Simulation summary

1. Gd-Os compound Gd2Os [No. 164]: r2SCAN+rVV10 mass per unit volume 9.93 g/cc, ΔE vs. competing phases 298 meV per atom, cohesive energy 5.60 eV/atom, density of states at the Fermi level 0.34 per eV per atom
2. scandium hafnium nitride Sc8HfN6 [No. 148]: r2SCAN+rVV10 mass per unit volume 4.92 g/cc, ΔE vs. competing phases 28 meV per atom, cohesive energy 6.41 eV/atom, density of states at the Fermi level 0.33 per eV per atom
3. Er2C2Te [No. 12]: r2SCAN+rVV10 mass per unit volume 8.51 g/cc, ΔE vs. competing phases -28 meV per atom, density of states at the Fermi level 0.34 per eV per atom
4. CO2 [R-3c]: r2SCAN+rVV10 mass per unit volume 1.81 g/cc, ΔE vs. competing phases 10 meV per atom, cohesive energy 5.84 eV/atom [measured: CO2 (cubic, Pa-3): density 1.56 g/cm³ (194 K)]